Computed values

Q: What does DFT-r2SCAN give for Al2 Ca3 Te6 [R3]?
A: The V/N is 38.4 Å3/atom.

Task: estimate the HSE06+D3(BJ) result for CdGa2Te4 (cadmium gallium telluride) [R-3m] (remark: doubtful).
Answer: computed direct gap Eg,dir 0.423 eV

Q: What does DFT-r2SCAN give for H4 Rb4 S3 Te1 [Cm]?
A: The V/N is 26.2 Å3/atom.

Q: What does DFT-HSE06 give for Ta1 Ti1 W2 [Fm-3m]?
A: The average DOS within approximately ±0.2 eV of the Fermi level is 0.990 states/eV per atom, the mean carrier speed at the Fermi energy is 6.202 10⁵ m/s, the modulus of rigidity (Hill average) is 60.10 GPa, the VRH-averaged elastic modulus E is 165.8 GPa, the C11 is 301.3 GPa and the C12 is 193.3 GPa.

Q: What does DFT-PBEsol give for open-framework Si (Si24) [Cmcm] (+0.5% biaxial strain in the (010) plane)?
A: The strain energy is 0.534 meV per atom and the average in-plane stress (tensile positive) is 0.837 GPa.

Task: estimate the DFT-r2SCAN result for Ge3 Mo1 Si1 Ti1 [C2] ((010) plane strained biaxially by -0.75%).
Answer: V/N 14.9 Å3/atom

Q: What does DFT (LDA) give for Al1 B4 N5 [R3m]?
A: The computed bandgap is 2.84 eV.

Q: What does PET-OMAD-S (machine-learned potential) give for Au2 Cu1 In1 [P4/mmm]?
A: The C44 is 31.51 GPa, the Poisson's ratio (Voigt–Reuss–Hill average) is 0.432, the longitudinal wave velocity of the polycrystalline aggregate is 3.209 km/s, the transverse sound velocity vt of the polycrystalline aggregate is 1.107 km/s and the θD from elastic constants is 146.9 K.